First-principles data

non-crystalline In-Zn oxide of metal composition In:Zn = 5:1, In atom (with a share of the trapped electrons; neighbours O at 2.14, 2.25, 2.26 and 2.27 Å; nearest metal In at 3.03 Å; 3.35 Å from the defect) at interstitial H (charge -1; as a hydroxyl; nearest metals Zn at 2.5 Å, In at 2.6 Å, In at 2.6 Å, In at 2.7 Å and In at 3.1 Å); LAK on r2SCAN geometries (remark: such values missed their lab check, which had only other elements; a learned potential made the glass; it may ionize in a larger cell; metals trap two of the electrons, and in HSE06 such forms are almost never as stable as charge +1; includes a lasting rearrangement of the glass); quadrupole coupling C_Q of ¹¹⁵In -166 MHz; field-gradient asymmetry η 0.37
non-crystalline In-Zn oxide of metal composition In:Zn = 2:1, In atom (bonded to 4 O; to 5 O without the defect; 2.24 Å from the defect) at an O vacancy (charge 0; the missing O was bonded to 3 In and 1 Zn; nearest metals In at 1.2 Å, In at 2.2 Å, In at 2.4 Å, Zn at 2.6 Å and In at 3.6 Å); DFT-r2SCAN (remark: such values missed their lab check, which had only other elements; a learned potential made the glass; it may ionize in a larger cell); quadrupole coupling C_Q of ¹¹⁵In -186 MHz; field-gradient asymmetry η 0.40
amorphous In-Ga-Zn oxide (In:Ga:Zn = 4:1:1), In atom (bonded to 5 O; 2.98 Å from the defect) at interstitial H (charge -1; as a hydroxyl; nearest metals In at 2.6 Å, In at 2.7 Å, In at 2.7 Å, In at 3.0 Å and In at 3.1 Å); HSE06 on r2SCAN geometries (remark: such values missed their lab check, which had only other elements; a learned potential made the glass; it may ionize in a larger cell; metals trap two of the electrons, and in HSE06 such forms are almost never as stable as charge +1); quadrupole coupling C_Q of ¹¹⁵In -185 MHz
amorphous In-Ga oxide (In:Ga = 1:2), In atom (bonded to 6 O; 3.30 Å from the defect) at an O vacancy holding one H (charge +1; as H on metal; the missing O was bonded to 1 In and 3 Ga; nearest metals Ga at 1.9 Å, Ga at 1.9 Å, Ga at 2.2 Å, In at 2.3 Å and Ga at 3.4 Å); DFT-r2SCAN (remark: such values missed their lab check, which had only other elements; a learned potential made the glass); quadrupole coupling C_Q of ¹¹⁵In -137 MHz; field-gradient asymmetry η 0.47